First-principles data

NiCrCl6 in P-31m was studied in r2SCAN+U+rVV10, where its interband ε2 (0.5 eV) equals 4.2, its interband ε2 (0.75 eV) equals 2.6, its interband ε2 (1 eV) equals 1.7, its interband ε2 (1.25 eV) equals 0.72, its interband ε2 (1.5 eV) equals 1.2 and its interband ε2 (2 eV) equals 0.57.

La5Sb3 in P6_3/mcm was studied in r2SCAN+rVV10, where its mean Bader basin volume (La) equals 27.7 Å³ and its mean Bader basin volume (Sb) equals 39.8 Å³.

BaAcBS4 in P21/m was studied in DFT-r2SCAN, where its mean Bader basin volume (Ba) equals 27.4 Å³, its mean Bader basin volume (Ac) equals 23.4 Å³, its mean Bader basin volume (B) equals 4.0 Å³ and its mean Bader basin volume (S) equals 28.8 Å³.

PbCuNiF6 in C2/c was studied in r2SCAN+U, where its energy above hull equals 29 meV/atom, its density equals 5.75 g/cm³ and its formation energy with spin-orbit coupling equals -2.189 eV/atom.

RbK2TlBr4 in P2/m was studied in r2SCAN+rVV10, where its hole mass (at 13° from the normal to the ab plane) equals 1.7 m_e, its hole mass (along b) equals 5.5 m_e and its hole mass (at 13° from a) equals 6.6 m_e.

CaMgPd in P-62m was studied in DFT-r2SCAN, where its states at the Fermi level per eV per atom of its element (Ca 3d) equals 0.29 and its states at the Fermi level per eV per atom of its element (Pd 4d) equals 0.081.

Within r2SCAN+rVV10, PuSnCl5 in P2_1/m is found to have a calculated least direct gap of 0.87 eV and a calculated band gap with spin-orbit coupling of 0.69 eV.

Within DFT-r2SCAN, Y4InC2Bi in P-6m2 is found to have a mean Bader charge (Y) of 1.72 e, a mean Bader charge (In) of -1.21 e, a mean Bader charge (C) of -2.32 e and a mean Bader charge (Bi) of -1.02 e.